Relaxed structures from a DFT study of Rh(acac)3 adsorbed on Rh(211) precovered with 5.6 Al per nm²

They can include metastable forms and reference structures, such as a clean host or a free molecule. Learned potentials proposed many of the starting structures, and made any amorphous part.

A slab (Al10C15H21O6Rh121), relaxed in rev-vdW-DF2 with the first 60 atoms held:
173
Lattice="13.4753 0 0 -2.6951 13.2031 0 0 0 30" pbc="T T F"
Rh 6.738 0 6
Rh -0.27 1.32 6
Rh 6.199 2.641 6
Rh -0.808 3.961 6
Rh 5.66 5.281 6
Rh -1.347 6.601 6
Rh 5.121 7.922 6
Rh -1.887 9.242 6
Rh 4.582 10.562 6
Rh -2.426 11.883 6
Rh 2.156 0.44 6.778
Rh 8.624 1.76 6.778
Rh 1.617 3.081 6.778
Rh 8.085 4.401 6.778
Rh 1.078 5.721 6.778
Rh 7.546 7.042 6.778
Rh 0.539 8.362 6.778
Rh 7.007 9.682 6.778
Rh 0 11.002 6.778
Rh 6.468 12.323 6.778
Rh 11.05 0.88 7.556
Rh 4.043 2.2 7.556
Rh 10.511 3.521 7.556
Rh 3.504 4.841 7.556
Rh 9.972 6.161 7.556
Rh 2.965 7.482 7.556
Rh 9.433 8.802 7.556
Rh 2.426 10.122 7.556
Rh 8.894 11.443 7.556
Rh 1.887 12.763 7.556
Rh 0 0 8.334
Rh 6.468 1.32 8.334
Rh -0.539 2.641 8.334
Rh 5.929 3.961 8.334
Rh -1.078 5.281 8.334
Rh 5.39 6.601 8.334
Rh -1.617 7.922 8.334
Rh 4.851 9.242 8.334
Rh -2.156 10.562 8.334
Rh 4.312 11.883 8.334
Rh 8.894 0.44 9.112
Rh 1.887 1.76 9.112
Rh 8.355 3.081 9.112
Rh 1.347 4.401 9.112
Rh 7.816 5.721 9.112
Rh 0.808 7.042 9.112
Rh 7.277 8.362 9.112
Rh 0.27 9.682 9.112
Rh 6.738 11.002 9.112
Rh -0.269 12.323 9.112
Rh 4.312 0.88 9.89
Rh 10.78 2.2 9.89
Rh 3.773 3.521 9.89
Rh 10.241 4.841 9.89
Rh 3.234 6.161 9.89
Rh 9.702 7.482 9.89
Rh 2.695 8.802 9.89
Rh 9.163 10.122 9.89
Rh 2.156 11.443 9.89
Rh 8.624 12.763 9.89
Rh 13.199 1.327 10.62
Rh 6.191 2.64 10.593
Rh 12.664 3.952 10.62
Rh 5.651 5.279 10.592
Rh 12.124 6.587 10.604
Rh 5.109 7.921 10.589
Rh 11.579 9.241 10.587
Rh 4.57 10.561 10.588
Rh 11.038 11.896 10.606
Rh 4.033 13.201 10.589
Rh 8.072 4.4 11.441
Rh 7.519 7.037 11.445
Rh 0.51 8.354 11.445
Rh 6.976 9.678 11.448
Rh -0.031 10.999 11.446
Rh 2.125 0.455 11.494
Rh 8.601 1.755 11.452
Rh 1.593 3.076 11.494
Rh 1.055 5.698 11.491
Rh 6.442 12.317 11.452
Rh 11.045 0.877 12.191
Rh 4.026 2.199 12.198
Rh 10.507 3.522 12.192
Rh 3.487 4.838 12.198
Rh 9.965 6.166 12.186
Rh 2.942 7.475 12.191
Rh 9.418 8.8 12.183
Rh 2.404 10.117 12.183
Rh 8.884 11.437 12.188
Rh 1.865 12.76 12.189
Rh 6.453 1.313 12.918
Rh 5.916 3.962 12.91
Rh 5.375 6.603 12.92
Rh 11.849 7.93 12.928
Rh 4.832 9.238 12.922
Rh 11.312 10.552 12.928
Rh 4.293 11.873 12.921
Rh 0 0.009 12.985
Rh -0.537 2.639 13.017
Rh -1.072 5.276 12.98
Rh 8.829 0.416 13.838
Rh 8.294 3.077 13.832
Rh 7.77 5.72 13.821
Rh 0.768 7.052 13.822
Rh 7.227 8.351 13.819
Rh 0.233 9.673 13.843
Rh 6.678 10.979 13.839
Rh -0.304 12.297 13.824
Rh 1.853 1.716 14.047
Rh 1.307 4.432 14.023
Rh 4.363 0.858 14.507
Rh 10.689 2.18 14.468
Rh 10.171 4.844 14.492
Rh 3.284 6.201 14.515
Rh 9.67 7.488 14.497
Rh 2.696 8.815 14.494
Rh 9.132 10.102 14.496
Rh 2.159 11.428 14.493
Rh 8.552 12.729 14.49
Rh 3.873 3.54 14.562
Al 11.946 6.608 15.044
Al 10.881 11.805 15.043
Al 12.903 1.227 15.137
Al 6.143 2.613 15.056
Al 12.364 3.928 15.116
Al 5.619 5.284 15.064
Al 5.045 7.928 15.077
Al 11.472 9.219 15.078
Al 4.472 10.541 15.083
Al 3.958 13.162 15.077
C 2.102 3.177 16.049
C 1.728 1.769 16.189
C 1.225 4.343 16.164
H 3.145 3.385 16.425
O -0.107 4.084 16.633
H 2.807 5.791 16.616
H 3.742 1.063 16.67
O 0.398 1.504 16.661
H 8.842 2.633 16.734
H 1.132 6.439 16.686
H -0.222 13.001 16.676
C 2.681 0.849 16.921
C 1.753 5.558 16.895
H 9.118 1.119 17.603
O 11.38 2.284 17.634
C 9.044 2.208 17.738
H 2.566 0.978 18.012
H 1.748 5.359 17.981
Rh -0.244 2.746 18.217
C 10.344 2.757 18.234
H 8.207 2.457 18.404
O 1.633 3.187 18.804
C 10.35 3.744 19.233
H 4.215 2.982 19.301
O 12.971 1.324 19.595
O -0.776 4.106 19.574
H 9.374 4.07 19.59
C 11.463 4.372 19.808
C 2.169 2.678 19.852
C 3.548 3.21 20.148
H 3.507 4.305 20.24
H 11.598 6.433 20.352
C 0.361 1.064 20.503
C 1.608 1.689 20.673
C 11.264 5.485 20.803
H 10.63 12.224 20.866
H 3.971 2.781 21.063
H 10.215 5.586 21.101
C 10.726 13.16 21.436
H 2.212 1.352 21.514
H 11.888 5.308 21.69
H 12.43 0.183 21.856
H -2.03 13.014 22.249

A slab (Al10C15H21O6Rh121), relaxed in rev-vdW-DF2 with the first 60 atoms held:
173
Lattice="13.4753 0 0 -2.6951 13.2031 0 0 0 30" pbc="T T F"
Rh 6.738 0 6
Rh -0.27 1.32 6
Rh 6.199 2.641 6
Rh -0.808 3.961 6
Rh 5.66 5.281 6
Rh -1.347 6.601 6
Rh 5.121 7.922 6
Rh -1.887 9.242 6
Rh 4.582 10.562 6
Rh -2.426 11.883 6
Rh 2.156 0.44 6.778
Rh 8.624 1.76 6.778
Rh 1.617 3.081 6.778
Rh 8.085 4.401 6.778
Rh 1.078 5.721 6.778
Rh 7.546 7.042 6.778
Rh 0.539 8.362 6.778
Rh 7.007 9.682 6.778
Rh 0 11.002 6.778
Rh 6.468 12.323 6.778
Rh 11.05 0.88 7.556
Rh 4.043 2.2 7.556
Rh 10.511 3.521 7.556
Rh 3.504 4.841 7.556
Rh 9.972 6.161 7.556
Rh 2.965 7.482 7.556
Rh 9.433 8.802 7.556
Rh 2.426 10.122 7.556
Rh 8.894 11.443 7.556
Rh 1.887 12.763 7.556
Rh 0 0 8.334
Rh 6.468 1.32 8.334
Rh -0.539 2.641 8.334
Rh 5.929 3.961 8.334
Rh -1.078 5.281 8.334
Rh 5.39 6.601 8.334
Rh -1.617 7.922 8.334
Rh 4.851 9.242 8.334
Rh -2.156 10.562 8.334
Rh 4.312 11.883 8.334
Rh 8.894 0.44 9.112
Rh 1.887 1.76 9.112
Rh 8.355 3.081 9.112
Rh 1.347 4.401 9.112
Rh 7.816 5.721 9.112
Rh 0.808 7.042 9.112
Rh 7.277 8.362 9.112
Rh 0.27 9.682 9.112
Rh 6.738 11.002 9.112
Rh -0.269 12.323 9.112
Rh 4.312 0.88 9.89
Rh 10.78 2.2 9.89
Rh 3.773 3.521 9.89
Rh 10.241 4.841 9.89
Rh 3.234 6.161 9.89
Rh 9.702 7.482 9.89
Rh 2.695 8.802 9.89
Rh 9.163 10.122 9.89
Rh 2.156 11.443 9.89
Rh 8.624 12.763 9.89
Rh 13.192 1.323 10.613
Rh 6.191 2.64 10.592
Rh 12.657 3.954 10.614
Rh 5.648 5.279 10.598
Rh 12.119 6.588 10.604
Rh 5.11 7.921 10.591
Rh 11.577 9.239 10.585
Rh 4.572 10.56 10.592
Rh 11.035 11.889 10.602
Rh 4.035 13.201 10.589
Rh 7.522 7.038 11.45
Rh 0.51 8.356 11.445
Rh -0.027 10.998 11.449
Rh 2.128 0.437 11.454
Rh 8.604 1.758 11.453
Rh 1.597 3.087 11.469
Rh 8.067 4.398 11.45
Rh 1.058 5.706 11.47
Rh 6.98 9.681 11.453
Rh 6.447 12.321 11.456
Rh 11.036 0.877 12.221
Rh 4.031 2.207 12.207
Rh 10.502 3.509 12.228
Rh 3.482 4.835 12.22
Rh 9.967 6.158 12.196
Rh 2.952 7.478 12.193
Rh 9.418 8.807 12.188
Rh 2.41 10.118 12.188
Rh 8.88 11.454 12.214
Rh 1.868 12.76 12.192
Rh 6.456 1.316 12.919
Rh 5.909 3.962 12.932
Rh 5.379 6.605 12.929
Rh 11.853 7.927 12.925
Rh 4.845 9.244 12.934
Rh 11.311 10.55 12.919
Rh 4.299 11.874 12.931
Rh -0.539 2.651 12.977
Rh -1.058 5.271 12.968
Rh 10.779 13.201 12.964
Rh 8.828 0.418 13.816
Rh 1.889 1.747 13.793
Rh 8.305 3.082 13.821
Rh 7.773 5.724 13.832
Rh 0.781 7.041 13.806
Rh 7.237 8.36 13.83
Rh 0.235 9.669 13.843
Rh 6.704 10.997 13.834
Rh -0.301 12.305 13.851
Rh 1.331 4.401 14.078
Rh 4.326 0.85 14.497
Rh 10.191 4.857 14.512
Rh 3.269 6.196 14.518
Rh 9.674 7.495 14.501
Rh 2.7 8.808 14.499
Rh 9.162 10.118 14.503
Rh 2.15 11.431 14.501
Rh 10.722 2.187 14.565
Rh 8.621 12.774 14.603
Rh 3.751 3.484 14.654
Al 6.108 2.607 15.037
Al 11.954 6.599 15.033
Al 10.968 11.809 15.04
Al -0.266 1.338 15.063
Al 12.418 3.926 15.1
Al 5.58 5.26 15.054
Al 5.042 7.917 15.086
Al 11.484 9.211 15.081
Al 4.476 10.542 15.084
Al 3.937 13.168 15.074
C 1.329 4.177 16.223
H 9.384 0.987 16.48
O 0.091 3.434 16.461
C 11.41 0.281 16.609
C 10.404 1.383 16.593
C 2.572 3.423 16.567
H 2.156 6.132 16.703
O 12.783 0.776 16.761
H 3.384 4.118 16.849
H 0.389 6.09 16.754
H 8.35 2.973 16.968
C 1.29 5.5 16.983
H 4.238 0.851 17.221
C 2.653 2.276 17.434
H 7.442 11.926 17.372
C 10.403 2.519 17.481
H 9.309 4.369 17.532
H 9.179 11.571 17.538
C 8.424 12.367 17.594
H 4.8 2.478 17.665
C 9.126 3.293 17.675
C 4.002 1.742 17.833
O 1.696 1.643 17.997
Rh -0.223 2.244 18.109
H 1.319 5.306 18.067
O 11.365 2.929 18.216
H 8.416 12.773 18.621
H 8.782 3.145 18.712
H 3.97 1.431 18.887
O 0.292 3.738 19.348
O 12.948 0.915 19.569
C 0.305 3.605 20.623
C 13.106 1.196 20.809
H 1.682 5.196 21.032
H -0.023 5.664 21.106
C 0.008 2.439 21.343
C 0.687 4.863 21.361
H 10.83 12.412 21.481
H 9.124 12.868 21.575
C 12.843 0.034 21.732
H 0.08 2.502 22.427
H 0.695 4.718 22.447
H 12.973 0.306 22.785

A slab (Al10C15H21O6Rh121), relaxed in rev-vdW-DF2 with the first 60 atoms held:
173
Lattice="13.4753 0 0 -2.6951 13.2031 0 0 0 30" pbc="T T F"
Rh 6.738 0 6
Rh -0.27 1.32 6
Rh 6.199 2.641 6
Rh -0.808 3.961 6
Rh 5.66 5.281 6
Rh -1.347 6.601 6
Rh 5.121 7.922 6
Rh -1.887 9.242 6
Rh 4.582 10.562 6
Rh -2.426 11.883 6
Rh 2.156 0.44 6.778
Rh 8.624 1.76 6.778
Rh 1.617 3.081 6.778
Rh 8.085 4.401 6.778
Rh 1.078 5.721 6.778
Rh 7.546 7.042 6.778
Rh 0.539 8.362 6.778
Rh 7.007 9.682 6.778
Rh 0 11.002 6.778
Rh 6.468 12.323 6.778
Rh 11.05 0.88 7.556
Rh 4.043 2.2 7.556
Rh 10.511 3.521 7.556
Rh 3.504 4.841 7.556
Rh 9.972 6.161 7.556
Rh 2.965 7.482 7.556
Rh 9.433 8.802 7.556
Rh 2.426 10.122 7.556
Rh 8.894 11.443 7.556
Rh 1.887 12.763 7.556
Rh 0 0 8.334
Rh 6.468 1.32 8.334
Rh -0.539 2.641 8.334
Rh 5.929 3.961 8.334
Rh -1.078 5.281 8.334
Rh 5.39 6.601 8.334
Rh -1.617 7.922 8.334
Rh 4.851 9.242 8.334
Rh -2.156 10.562 8.334
Rh 4.312 11.883 8.334
Rh 8.894 0.44 9.112
Rh 1.887 1.76 9.112
Rh 8.355 3.081 9.112
Rh 1.347 4.401 9.112
Rh 7.816 5.721 9.112
Rh 0.808 7.042 9.112
Rh 7.277 8.362 9.112
Rh 0.27 9.682 9.112
Rh 6.738 11.002 9.112
Rh -0.269 12.323 9.112
Rh 4.312 0.88 9.89
Rh 10.78 2.2 9.89
Rh 3.773 3.521 9.89
Rh 10.241 4.841 9.89
Rh 3.234 6.161 9.89
Rh 9.702 7.482 9.89
Rh 2.695 8.802 9.89
Rh 9.163 10.122 9.89
Rh 2.156 11.443 9.89
Rh 8.624 12.763 9.89
Rh 13.194 1.333 10.606
Rh 6.189 2.639 10.589
Rh 12.66 3.968 10.62
Rh 5.652 5.281 10.593
Rh 12.125 6.592 10.619
Rh 5.112 7.92 10.592
Rh 11.585 9.228 10.604
Rh 4.57 10.561 10.589
Rh 11.04 11.881 10.587
Rh 4.031 13.201 10.588
Rh 2.125 0.436 11.445
Rh 7.533 7.04 11.441
Rh 6.98 9.677 11.445
Rh -0.03 10.995 11.446
Rh 6.437 12.318 11.448
Rh 8.598 1.754 11.452
Rh 1.586 3.095 11.494
Rh 8.062 4.396 11.452
Rh 1.054 5.716 11.494
Rh 0.516 8.338 11.491
Rh 11.04 0.874 12.187
Rh 4.021 2.197 12.189
Rh 10.506 3.517 12.19
Rh 3.487 4.839 12.198
Rh 9.968 6.162 12.192
Rh 2.947 7.479 12.198
Rh 9.426 8.806 12.186
Rh 2.403 10.115 12.191
Rh 8.879 11.439 12.183
Rh 1.864 12.757 12.183
Rh 6.449 1.31 12.921
Rh 5.914 3.953 12.918
Rh 5.377 6.602 12.91
Rh 4.835 9.243 12.921
Rh 11.31 10.569 12.928
Rh 4.293 11.878 12.922
Rh 10.773 13.192 12.928
Rh -0.539 2.648 12.984
Rh -1.076 5.279 13.016
Rh -1.611 7.915 12.98
Rh 8.833 0.415 13.839
Rh 1.853 1.733 13.823
Rh 8.29 3.055 13.837
Rh 7.755 5.717 13.832
Rh 7.231 8.36 13.821
Rh 0.23 9.691 13.822
Rh 6.687 10.991 13.82
Rh -0.306 12.313 13.843
Rh 1.316 4.356 14.042
Rh 0.766 7.071 14.027
Rh 4.315 0.865 14.493
Rh 10.708 2.166 14.488
Rh 3.826 3.498 14.507
Rh 10.15 4.82 14.467
Rh 9.632 7.484 14.493
Rh 2.744 8.841 14.514
Rh 9.131 10.128 14.497
Rh 2.157 11.454 14.494
Rh 8.593 12.742 14.495
Rh 3.334 6.181 14.563
Al 13.036 1.241 15.042
Al 11.407 9.248 15.044
Al 6.114 2.599 15.076
Al 12.364 3.866 15.133
Al 5.604 5.254 15.056
Al 11.825 6.567 15.117
Al 5.08 7.925 15.064
Al 4.504 10.568 15.078
Al 10.933 11.859 15.078
Al 3.933 13.18 15.083
C 1.564 5.809 16.049
C 1.196 4.4 16.184
C 0.683 6.971 16.169
H 2.607 6.02 16.425
O -0.649 6.705 16.638
H 2.259 8.423 16.624
H 1.949 2.429 16.663
H 3.214 3.7 16.663
O -0.132 4.126 16.653
H 8.31 5.169 16.72
H 0.583 9.065 16.698
C 2.152 3.48 16.911
C 1.207 8.185 16.904
H 8.607 3.659 17.589
O 10.848 4.87 17.619
C 8.514 4.747 17.725
H 2.038 3.605 18.003
H 1.203 7.982 17.989
C 9.803 5.317 18.226
Rh -0.784 5.353 18.213
H 7.671 4.982 18.387
O 1.087 5.806 18.811
C 9.792 6.293 19.235
H 3.678 5.59 19.301
O 12.442 3.909 19.571
H 8.811 6.596 19.596
O -1.341 6.694 19.579
C 1.632 5.279 19.844
C 10.894 6.935 19.815
C 3.007 5.814 20.146
H 2.963 6.909 20.24
H 11.016 8.988 20.392
C -0.158 3.632 20.465
C 1.085 4.264 20.643
H 12.841 1.572 20.773
C 10.675 8.034 20.822
H 3.429 5.384 21.061
H 9.62 8.13 21.101
C 12.919 2.494 21.368
H 1.697 3.91 21.471
H 11.282 7.844 21.718
H 11.924 2.691 21.792
H 0.166 2.338 22.177

A slab (Al10C15H21O6Rh121), relaxed in rev-vdW-DF2 with the first 60 atoms held:
173
Lattice="13.4753 0 0 -2.6951 13.2031 0 0 0 30" pbc="T T F"
Rh 6.738 0 6
Rh -0.27 1.32 6
Rh 6.199 2.641 6
Rh -0.808 3.961 6
Rh 5.66 5.281 6
Rh -1.347 6.601 6
Rh 5.121 7.922 6
Rh -1.887 9.242 6
Rh 4.582 10.562 6
Rh -2.426 11.883 6
Rh 2.156 0.44 6.778
Rh 8.624 1.76 6.778
Rh 1.617 3.081 6.778
Rh 8.085 4.401 6.778
Rh 1.078 5.721 6.778
Rh 7.546 7.042 6.778
Rh 0.539 8.362 6.778
Rh 7.007 9.682 6.778
Rh 0 11.002 6.778
Rh 6.468 12.323 6.778
Rh 11.05 0.88 7.556
Rh 4.043 2.2 7.556
Rh 10.511 3.521 7.556
Rh 3.504 4.841 7.556
Rh 9.972 6.161 7.556
Rh 2.965 7.482 7.556
Rh 9.433 8.802 7.556
Rh 2.426 10.122 7.556
Rh 8.894 11.443 7.556
Rh 1.887 12.763 7.556
Rh 0 0 8.334
Rh 6.468 1.32 8.334
Rh -0.539 2.641 8.334
Rh 5.929 3.961 8.334
Rh -1.078 5.281 8.334
Rh 5.39 6.601 8.334
Rh -1.617 7.922 8.334
Rh 4.851 9.242 8.334
Rh -2.156 10.562 8.334
Rh 4.312 11.883 8.334
Rh 8.894 0.44 9.112
Rh 1.887 1.76 9.112
Rh 8.355 3.081 9.112
Rh 1.347 4.401 9.112
Rh 7.816 5.721 9.112
Rh 0.808 7.042 9.112
Rh 7.277 8.362 9.112
Rh 0.27 9.682 9.112
Rh 6.738 11.002 9.112
Rh -0.269 12.323 9.112
Rh 4.312 0.88 9.89
Rh 10.78 2.2 9.89
Rh 3.773 3.521 9.89
Rh 10.241 4.841 9.89
Rh 3.234 6.161 9.89
Rh 9.702 7.482 9.89
Rh 2.695 8.802 9.89
Rh 9.163 10.122 9.89
Rh 2.156 11.443 9.89
Rh 8.624 12.763 9.89
Rh 6.726 -0.001 10.588
Rh 13.194 1.334 10.607
Rh 6.189 2.639 10.589
Rh 12.66 3.968 10.62
Rh 5.653 5.281 10.593
Rh 12.125 6.592 10.62
Rh 5.112 7.92 10.592
Rh 11.585 9.228 10.603
Rh 4.57 10.561 10.589
Rh 11.04 11.882 10.587
Rh 2.125 0.437 11.446
Rh 7.533 7.041 11.441
Rh 6.98 9.678 11.444
Rh -0.029 10.996 11.445
Rh 6.437 12.319 11.448
Rh 8.598 1.754 11.452
Rh 1.586 3.096 11.495
Rh 8.062 4.396 11.452
Rh 1.054 5.716 11.493
Rh 0.516 8.339 11.489
Rh 11.041 0.875 12.188
Rh 4.021 2.198 12.189
Rh 10.506 3.518 12.191
Rh 3.486 4.839 12.198
Rh 9.968 6.163 12.192
Rh 2.949 7.479 12.197
Rh 9.427 8.807 12.185
Rh 2.404 10.116 12.191
Rh 8.879 11.441 12.183
Rh 1.865 12.758 12.183
Rh 6.45 1.311 12.921
Rh 5.915 3.953 12.919
Rh 5.377 6.603 12.909
Rh 4.836 9.244 12.92
Rh 11.31 10.571 12.928
Rh 4.294 11.879 12.922
Rh 10.773 13.194 12.928
Rh -0.539 2.651 12.986
Rh -1.076 5.279 13.017
Rh -1.611 7.917 12.979
Rh 8.835 0.417 13.839
Rh 1.853 1.736 13.825
Rh 8.291 3.057 13.839
Rh 7.755 5.718 13.832
Rh 7.231 8.361 13.821
Rh 0.229 9.694 13.82
Rh 6.688 10.992 13.819
Rh -0.306 12.315 13.843
Rh 0.771 7.074 14.009
Rh 1.311 4.357 14.056
Rh 4.315 0.866 14.493
Rh 10.709 2.168 14.491
Rh 3.824 3.498 14.506
Rh 10.15 4.82 14.469
Rh 9.632 7.486 14.491
Rh 2.747 8.842 14.516
Rh 9.131 10.129 14.497
Rh 2.158 11.456 14.494
Rh 8.594 12.743 14.496
Rh 3.336 6.18 14.563
Al 13.037 1.243 15.043
Al 11.407 9.25 15.044
Al 6.114 2.6 15.079
Al 12.364 3.869 15.144
Al 5.605 5.253 15.056
Al 11.825 6.569 15.111
Al 5.082 7.925 15.064
Al 4.507 10.569 15.077
Al 10.934 11.86 15.078
Al 3.934 13.182 15.083
C 1.566 5.811 16.043
C 0.696 6.985 16.149
C 1.184 4.409 16.199
H 2.611 6.016 16.419
O -0.637 6.736 16.62
H 2.285 8.429 16.599
H 1.924 2.435 16.686
H 3.195 3.697 16.677
O -0.147 4.153 16.673
H 8.319 5.368 16.724
H 0.61 9.083 16.666
C 2.134 3.486 16.93
C 1.229 8.2 16.876
H 8.543 3.886 17.661
C 8.502 4.981 17.747
O 10.84 4.98 17.655
H 2.019 3.616 18.021
H 1.226 8.005 17.963
Rh -0.773 5.423 18.221
C 9.816 5.512 18.227
H 7.67 5.286 18.395
O 1.115 5.846 18.788
C 9.847 6.542 19.181
H 3.693 5.635 19.26
O -1.273 6.825 19.545
H 8.879 6.919 19.509
O 12.435 4.033 19.63
C 10.975 7.15 19.746
C 1.653 5.353 19.843
C 3.041 5.873 20.116
H 3.011 6.969 20.203
H 11.151 9.233 20.182
C -0.176 3.785 20.543
C 1.083 4.392 20.69
C 10.806 8.316 20.685
H 12.592 1.812 20.972
H 3.473 5.445 21.027
H 9.762 8.452 20.985
C 12.862 2.725 21.521
H 1.687 4.066 21.535
H 11.435 8.174 21.575
H 11.957 3.066 22.046
H 0.166 2.495 22.255
